Computed values

HSE06 hybrid DFT run on alpha-quartz SiO2 (P3221), As on Si's site next to interstitial F, in its lowest form at each charge (remark: the supercell may bias an open shell's anisotropy; not checked against measurements) finished: transition level above the valence band top at a hydrostatic volume change of +1.5% (+1/0) = 0.015 eV, transition level above the valence band top at -2% biaxial strain in the (001) plane (+1/0) = 0.273 eV, transition level above the valence band top at -1% strain under uniaxial stress along [100] in the most favourable orientation (+1/0) = 0.125 eV, transition level above the valence band top at +1% strain under uniaxial stress along [100] in the most favourable orientation (+1/0) = 0.036 eV
transition-state theory on optB88-vdW//r²SCAN+rVV10 run on bare Cu(111), reaction HfCp(NMe2)3 → Hf(C5H5)(NMe2)2* + NMe2* (HfCp(NMe2)3 = (cyclopentadienyl)tris(dimethylamido)hafnium) at a full inhibitor layer of acetic acid (bound by AcOH → C2H3O2* + ½ H2; 6.7 per nm²), less one molecule per cell,, 1.48 nm² cell, gas at 10 Pa (remark: not checked against measurements; a product has no bond to the surface, and might desorb; a surface atom is drawn up, over an unknown barrier; from a constrained structure, not a true saddle; the inhibitors move aside, over an unknown barrier; the product can fall back, so it assumes a further step that takes 1 s; with estimated vibrations) finished: log10 of the net rate per site in s⁻¹, ignoring competing reactions (150 °C) = -15.2, log10 of the net rate per site in s⁻¹, ignoring competing reactions (250 °C) = -15.6, log10 of the net rate per site in s⁻¹, ignoring competing reactions (350 °C) = -15.8
DD-r²SCAN run on diamond (carbon), complex formed by the H interstitial and a Ge substitutional, minimum-energy configuration at every charge state finished: lowest principal value of the elastic dipole (positive if it expands the crystal) (charge +1, Fermi level at the valence band top) = 36.5 eV, middle principal value of the elastic dipole (positive if it expands the crystal) (charge +1, Fermi level at the valence band top) = 37.1 eV, highest principal value of the elastic dipole (positive if it expands the crystal) (charge +1, Fermi level at the valence band top) = 58.2 eV
r2SCAN meta-GGA run on c-elemental silicon, complex formed by a C substitutional and an Au substitutional, spin magnetic moments of 0 and 1 μB in charge states +1 and 0, respectively (remark: this method missed its lab check) finished: transition level above valence band (+1/0) = 0.11 eV, transition level below conduction band (+1/0) = 0.66 eV
RPBE run on Sn substituted for Cu at the (211) twin boundary of θ-phase CuAl2, one segregated atom for every 0.74 nm² of boundary (remark: not checked against measurements; a lower, rearranged form isn't counted) finished: Rice-Wang change in the work of separation per solute atom (negative if embrittling) (solute at its most stable site on either fracture surface) = -1.98 eV
rev-vdW-DF2 run on SiH3(NiPr2) on unpassivated C54-TiSi2(001), undissociated, 0.64 molecules/nm² (remark: not checked against measurements; the thin slab distorts; the surface is metastable, as it has a lower form; a bond of the surface opens) finished: adsorption energy (negative if bound) = -1.45 eV
r2SCAN meta-GGA run on aluminium nitride (AlN) (P63mc), Ge_N at the PSF on the (11-20) plane, 1/2[1-101] shift, net charge -1 in units of the elementary charge (remark: not checked against measurements) finished: segregation energy (on the site nearest the fault plane, negative if bound) = -1.250 eV
DFT (PBEsol) run on tetragonal (P42/nmc) ZrO2 with Fe on 12.5% of the cation sites and compensating vacancies on 3.12% of the O sites, stress-free, one quasi-random Zr28Fe4O62 cell (remark: not checked against measurements; the tetragonal cell is distorted, and is tetragonal only on average) finished: mean optical permittivity = 5.81
HSE06 on r²SCAN geometries run on a-InGaZnO (In:Ga:Zn = 2:2:1), Ga atom (bonded to 4 O; 3.33 Å from the defect) at interstitial H (charge -1; as H on metal; nearest metals In at 1.8 Å, Ga at 2.7 Å, In at 2.9 Å, Ga at 3.3 Å and Ga at 3.7 Å) (remark: such values missed their lab check; a learned potential made the glass; usually not the lowest form at this charge; includes a lasting rearrangement of the glass) finished: quadrupole coupling C_Q of ⁷¹Ga = 14.0 MHz
PBE0-D3(BJ)/SMD//B3LYP-D4 run on reaction SiH(SiH3)(OH)-SiH3 + F⁻ (Si-Si cleavage, aqueous, Si cluster model), 3 additional explicit H₂O, etchant at 1 mol L⁻¹, associative reaction path (remark: this method missed its lab check; the change with temperature is unreliable; rough, as its top isn't a saddle) finished: log10 of the Eyring rate per bond in s⁻¹ (80 °C, 1 mol/L of etchant) = 1.9
DD-PBE0 on r²SCAN geometries run on interstitial Bi impurity in carbon-doped silicon oxide (SiCOH) with 2 CH3 per 3 Si, midgap Fermi level (remark: not checked against measurements; the glass is a bond-switching model) finished: most stable charge state = 0.00 e
B3LYP-D4/C-PCM run on the intermediate in the aqueous cleavage of the Al-N bond of Al(OH)2(H2O)-NHAl(OH)2(H2O) (a cluster model of AlN) by HCl, 3 further explicit waters, etchant at 1 mol/L, its parts already together, a path on which the metal first binds the new group; at this point: with the bond whole and a new group other than water on the metal finished: Al-N distance (bond to the leaving group) = 1.922 Å, Al-Cl distance (new bond) = 2.215 Å, angle between the new bond and the bond to the leaving group = 114 degrees